First-principles data

| Formula | Space group | System | Method | Remark | Work function [eV] |
|---|---|---|---|---|---|
| Au4LaBa(100) surface | I-4m2 | 8.4-Å-thick slab | HISS | - | 3.07 |
| Mo2WGe6(010) surface | Immm | 12.3-Å-thick slab | r2SCAN+SOC | - | 4.52 |
| Al2Zn2Pd3(10-11) surface | R-3m | 10.8-Å-thick slab | LDA | - | 4.10 |
| AmCl3(0001) surface | P63/m | 6.2-Å-thick slab | PBEsol+U | doubtful | 6.58 |